## C interstitial near the amorphous Al₂O₃/amorphous InGaZn₄O₇ interface, 3.5 Å into the amorphous InGaZn4O7 from interface 2, bonded to 3 O at charge +4, bonded to 1 In + 2 O at charge +2
TASK results
remark: one site in one model; includes a wider rearrangement of the stack; not converged with the cell's size; the same calculation in HSE06 missed its lab check
thermodynamic charge-state transition energy (+4/+2) measured from the valence band top of amorphous InGaZn₄O₇: 1.07 eV